rhombohedral ordered Rb₀.₈Na₀.₂H (space group R-3m, no. 166) | DFT-PBEsol | static k value 14.0